Task: estimate the r2SCAN result for UNF (P4/nmm).
Answer: m_e* 7.10 m0

Task: estimate the r2SCAN+U result for gadolinium iron garnet (Fe5Gd3O12).
Answer: m_e* 1.00 m0